First-principles data

Calculations on an O atom (neighbours Ga at 1.89 Å (which has 4 O), Ga at 1.91 Å (4 O), Zn at 2.11 Å (4 O), Zn at 2.20 Å (4 O)) in amorphous Ga-Zn oxide (Ga:Zn = 2:1) (defect-free, quenched sample 2, 1 eV broadening, energy scale calibrated to ZnO's measured peak) with LAK with a full core hole on r2SCAN geometries (remark: not checked against measurements; a learned potential made the glass) yield an O K-edge σ_abs at peak 1 of 2 of 1.43 Mb and an absolute height of the 2nd of 2 peaks in the oxygen K-edge absorption spectrum of 0.79 Mb.
With HSE, we obtain for an O-vacancy–2F complex near the interface of a HfSiO4 overlayer on Si(001) (0.4 Å into the amorphous HfSiO4 from interface 1, the upper (001) face of silicon against HfSiO4) (remark: one site in one model; not checked against measurements) a passivation energy relative to F2 molecules (negative if exothermic) with the Fermi level at Si midgap of -8.55 eV and a passivation reaction energy (negative if exothermic) from 2 HF, releasing H2 (Fermi level at mid-gap of Si) of -2.74 eV.
Calculations on the gas-phase ion-pair formation e⁻ + LaEt2(OH) → LaEt2⁺ + OH⁻ + e⁻ with r2SCAN-D4//ωB97X-D3(BJ) (remark: not checked against measurements) yield a thermodynamic threshold energy at 0 K of 8.21 eV.
With rev-vdW-DF2, we obtain for the band of the Si-O stretch of OH bonded to Si (mixed with the motion of the slab's own bonds; bend of OH bonded to Si; the higher in wavenumber of 2 such; 2 modes per cell) at the reacting site after the step O-H* + SiMe3(NEt2) → O-SiMe2(NEt2)* + CH4 on alpha-cristobalite SiO2 (101) surface carrying 4.9 × 10¹⁴ single silanols/cm² (cell area 1.6 nm²) (remark: such values missed their lab check in r2SCAN+rVV10; the product may have lower forms) a harmonic freq. (intensity-weighted avg.) of 946 cm⁻¹.
Calculations on the band of the Si-N stretch of NH2 bonded to Si (mixed with the motion of the slab's own bonds; 5 modes per cell) at the reacting site before the step N-H* + Hf(NEtMe)4 → N-Hf(NEtMe)3* + HNEtMe on β-Si3N4(0001) surface terminated with 6.0 NH2 and 6.0 NH per nm² (cell area 1.5 nm²) with r2SCAN+rVV10 yield an average bond length for the stretching mode of 1.728 angstrom and a Cartesian spring constant between the bonded atoms along the internuclear axis of 20.2 eV/Å².
Calculations on Ta on Si's site in ZrSiO4 [I41/amd] with HSE (remark: spin-orbit coupling matters here, and is left out; less sure for a partly filled d or f shell; the host's gap may be too narrow; this method missed its lab check) yield an ε(+/0) − E_v of 5.21 eV and an E_c − ε(+/0) of 1.24 eV.
Calculations on V_O + S near the interface of a-HfO2 on a-InGaZnO4 (0.0 Å from interface 1 on the amorphous HfO2 side) with r²SCAN (remark: one site in one model; includes a wider rearrangement of the stack; not checked against measurements) yield a binding energy of S relative to a free S atom (positive if bound), charge state +1 before and after binding of 4.49 eV and a binding energy of S relative to a free S atom (positive if bound), charge state 0 before and after binding of 4.49 eV.
Calculations on an O atom (bonded to 3 Al at 1.78 to 1.94 Å; 2.2 Å from the defect's centre; 5.3 Å into the amorphous Al2O3 from the other interface) at an O vacancy (charge +2; 5.2 Å into the amorphous Al2O3 from the interface) in a stack of a-Al2O3 on a-In3GaZn2O8 with PBEsol ΔSCF on HSE06 geometries (remark: atoms' shifts narrowly missed their lab check; one small model of the interface; includes a wider rearrangement of the stack) yield an O 1s core-electron binding energy shift (ΔCEBE), zeroed at the interior average of the amorphous Al2O3 film without the defect of 1.05 eV, an initial-state O 1s CLS vs. the mean line of the defect-free a-Al2O3 interior of 1.09 eV and a total minus initial-state O 1s BE shift, both measured from the mean line inside the amorphous Al2O3 with the defect absent of -0.04 eV.
Calculations on an In atom (with a share of the trapped electrons; neighbours O at 2.14, 2.31, 2.38, 2.38 and 2.39 Å; nearest metal Ga at 2.66 Å; 1.99 Å from the defect) at an O vacancy (charge 0; the missing O was bonded to 1 In and 2 Ga; nearest metals Ga at 1.4 Å, In at 2.0 Å, Ga at 2.7 Å, Ga at 2.9 Å and Ga at 3.3 Å) in amorphous indium gallium oxide with an atomic In:Ga ratio of 1:5 with HSE06 on r2SCAN geometries (remark: such values missed their lab check, which had only other elements; a learned potential made the glass) yield an indium-115 quadrupolar coupling C_Q of -419 MHz and a η (EFG) of 0.19.
Calculations on the reaction Ga-O + H2 → Ga-H + H-O of one molecule with one Ga-O bond in a-Ga2O3 (before the molecule arrives at one representative 1.84 Å Ga–O bond, attacked Ga coordinated by 5 O, leaving O by 3 Ga at 99° and 129° to that bond) with r2SCAN+rVV10 (remark: a learned potential made the glass) yield an attacked-Ga Bader charge of 1.94 e and a partial charge (Bader) on the leaving O of -1.28 e.
With TASK on r2SCAN geometries, we obtain for Si-doped GaAlAs2 (P-4m2, 1.4×10²¹ cm⁻³, 12.5% of Al sites substituted) (ordered alloy, neutral dopants in a periodic supercell, undoped r2SCAN lattice parameters, without SOC) (remark: the same calculation in HSE06 missed its lab check) a calculated energy gap change due to doping, between the band edges of host character of -0.044 eV.
With HSE, we obtain for the point defect La_Al in Al3As4In [P-43m, no. 215] (alloy with ordered site occupancies) a nearest-neighbour La–As distance, charge state 0 of 2.85 angstrom and a La displacement from the ideal lattice site, charge state 0 of 0.08 angstrom.
Calculations on N on O's site in rutile GeO2 [P42/mnm] (net spin 0 μB at charge +3 and 1 μB at charge +2) with DD-r2SCAN (remark: it has rearranged away from the named sites; one charge is never the lowest (negative U); the same atoms are lower as another defect; a lower electronic state was found; such values missed their lab check) yield an E_rel (q = +3, from the q = +2 geometry) of 2.25 eV.
With r²SCAN, we obtain for the Ca_Hf–Sn_Hf complex in monoclinic HfO2 (net charge -2 e) (remark: such values missed their lab check) an initial-state O 1s core-level binding energy shift relative to the pristine crystal for an atom 0.8 Å from the defect center of -0.85 eV, an initial-state O 1s core-level binding energy shift relative to the pristine crystal for an atom 2.3 Å from the defect center of -0.28 eV, an initial-state O 1s core-level binding energy shift relative to the pristine crystal for an atom 2.4 Å from the defect center of -0.20 eV, an initial-state O 1s core-level binding energy shift relative to the pristine crystal for an atom 2.5 Å from the defect center of -0.80 eV, an initial-state O 1s core-level binding energy shift relative to pristine bulk for an atom 3.1 Å from the defect center (3rd highest value among 3 inequivalent site types at that distance) of -1.05 eV and an initial-state ΔE_B(O 1s) w.r.t. perfect crystal (one atom at r = 3.1 Å from defect center, 2nd highest value of 3 site types at this r) of -0.90 eV.
With rev-vdW-DF2//r2SCAN+rVV10, we obtain for the reaction O(surface) + F2(g) → 2 F(surface) + 1/2 O2(g) on rearranged form of bare monoclinic ZrO2(001), after replacing 8.4 O per nm² by 2 F each (1.07 nm² cell) (remark: not checked against measurements; a rebuilt layer, which a real surface needn't reach) a ΔE_r averaged over coverage from 0 to this value of -4.85 eV.
Calculations on gaseous HfCl3(NCO) (name: trichloro(isocyanato)hafnium) with G0W0@ωB97X-D3(BJ)//ωB97X-D3(BJ) (remark: not checked against measurements) yield an IE of occupied level 13, numbered from the top with degenerate levels merged of 34.6 eV.
With r²SCAN, we obtain for a freestanding 0.71-nm-thick (111)-oriented thin film of Au [Fm-3m, no. 225] (3 atomic planes, ordered array of 6.8 F adatoms per nm² on the upper surface) a density of states at the Fermi energy per conductor atom of 0.270 states/(eV atom).
With r²SCAN, we obtain for the point defect K_Al in AlRu [Pm-3m, no. 221] (remark: not checked against measurements) a heat of solution of potassium (references: bulk K and bulk Al) of 8.26 eV.
With r²SCAN, we obtain for the C_O–Ga_Hf complex in HfO4Zr [Pc, no. 7] (polar orthorhombic phase, Hf and Zr in alternate (001) planes, charge +3, at a 3-fold site of O, C1 symmetry, local vibrational mode: the 2nd highest of 4) (remark: its lab check passed, but had no case like this; the structure may be metastable in r2SCAN) a harmonic frequency ω of 936 cm⁻¹, a harmonic vibrational wavenumber after ¹²C → ¹³C isotopic substitution of the defect's C of 913 cm⁻¹ and a harmonic wavenumber after ¹⁶O → ¹⁸O isotopic substitution of one oxygen atom 1.40 Å from the defect's carbon of 927 cm⁻¹.
With TASK, we obtain for N-vacancy defect near the interface between Si3N4 and GaN(1-100) (5.2 Å from interface 2 in a-Si3N4, coordinated by 3 Si) (remark: one site in one model; its rebonding leaves an atom further out short of a bond; the same calculation in HSE06 missed its lab check) an effective electron correlation energy, U_eff, of the defect in charge state +2 of -0.55 eV and an effective electron correlation energy, U_eff, of the defect in charge state +1 of 1.87 eV.
Calculations on O interstitial (O_i) near the interface, o-Hf0.5Zr0.5O2(100) on a-SiO2 (0.4 Å into the orthorhombic Hf0.5Zr0.5O2 from interface 1, bonded to 1 Hf + 2 O at charge +2, bonded to 1 Hf + 1 Si + 1 Zr at charge -2) with HSE (remark: one site in one model; the defect moves or rebonds away from this site; this method missed its lab check) yield an effective electron correlation energy, U_eff, of the defect in charge state -1 of -1.01 eV.
With r²SCAN, we obtain for the Al-Cl complex (substitutional Al and off-center substitutional Cl on two Ru sites) in Ru [P63/mmc, no. 194] (96-site supercell, pair separation 3.15 Å, lattice-site separation 2.65 Å, no common host neighbors, Cl coordinated by 4 Ru) (remark: this method missed its lab check on indium's pairs in Cu and Ag; may include binding to the vacancy beside Cl; the interaction reaches far, so further shells and periodic images may matter) a binding energy (positive for attraction) of 0.192 eV.
With r²SCAN, we obtain for a Zn atom (neighbours O at 1.87, 1.95, 2.17 and 2.27 Å; nearest metal Ga at 3.14 Å; 3.82 Å from the defect) at an O vacancy (charge +2; the missing O was bonded to 3 In and 1 Ga; nearest metals In at 2.0 Å, In at 2.2 Å, Ga at 2.4 Å, In at 2.8 Å and Zn at 3.6 Å) in low-density amorphous InGaZnO4 (4.75 g/cm³) (remark: not checked against measurements; a learned potential made the glass; includes a lasting rearrangement of the glass; without the cell's charged background, about 0.2 eV higher per unit of positive charge; with the core hole its sign may differ) an initial-state ΔBE(Zn 1s) vs. the Zn mean in the defect-free film of 0.23 eV and an initial-state ΔBE(Zn 1s) vs. the same atom without the defect of -0.59 eV.
With r2SCAN+rVV10, we obtain for the etch step *TiF + HF(g) → *TiF-F + H (on 1 O) (HF splitting its H-F bond) on rutile TiO2(110) after surface fluorination to a terminal F coverage of 5.2/nm² and a bridging F coverage of 5.2/nm² (1.15 nm² surface cell) (remark: not checked against measurements; an adsorbed atom ends beneath the surface; other bonds change too; sensitive to the slab's thickness; the surface is metastable, as it has a lower form) an overall reaction energy of the same dissociative step from non-interacting reactants to the most stable final state found (which may not be bonded as written) of 0.07 eV.